When NbAlSr₂O₆ [Fm3̄m, cubic] ((001) biaxial strain, ε = -1.5%) is calculated with LMBJ, the mean electron effective mass is 1.16 electron masses. When Ir₃MoHf₄ [I4/mmm, tetragonal] is calculated with HSE06, the volume is 17.4 Å³ per atom. We ran GW (G0W0@r2SCAN) on HHgOF [Pmn21] and found that its computed band gap is 1.82 eV. We ran r²SCAN on CoB₄O₇ [Cmcm, orthorhombic] (alternating spin-up and spin-down (001) planes) and found that its net magnetic moment is 0.00 μB per atom. When YUO4 [I41/amd] is calculated with r²SCAN, the net magnetic moment is 0.17 μB per atom. We ran r²SCAN on Ti₂SrPbO₆ [P4/mmm, tetragonal] (P = 6 GPa) and found that its volume is 11.8 Å³ per atom. When CaSr₂BaTe₄ [P2/m, monoclinic] is calculated with PBEsol, the hole mass (harmonic mean over directions) is 0.349 m_e, the shear modulus (Hill average) is 20.99 GPa, the Young's modulus (Hill average) is 52.65 GPa, the Poisson's ratio (Hill average) is 0.254 and the longitudinal speed of sound in a polycrystal is 3.603 km/s. We ran r²SCAN on Al₂Li₃La [P6/mmm, hexagonal] (-0.5% [112̄0] uniaxial strain) and found that its energy relative to the unstrained cell is -1.475 meV/atom and its uniaxial stress, positive in tension is 3.819 GPa. We ran r2SCAN+D3(BJ) on TiNbMo2S8 [P-6m2] (on the lattice of ZrNbMo2S8) and found that its mean distance to the nearest neighbour is 2.440 Å and its mean distance from the Ti site to its 6 nearest neighbours is 2.428 Å. Experiment gives CsNiF3 (BaNiO3 type, P63/mmc) a = 6.23, c = 5.22 Å. When hexagonal CsNiF3 [P63/mmc] (spins alternating (0001) planes) is calculated with r²SCAN, the lattice constant a is 6.234 Å, the lattice constant c is 5.202 Å, the density is 4.716 g/cm³ and the mean distance to the nearest neighbour is 2.234 Å. We ran r²SCAN on Ruddlesden–Popper Ti₃Sr₄O₁₀ and found that its hole mass (harmonic mean over directions) is 1.456 m_e. When Ru₄WTi₅ [P4/mmm, tetragonal] is calculated with r²SCAN (remark: doubtful: it includes the strain energy of another functional's geometry), the formation energy is -0.66 eV per atom.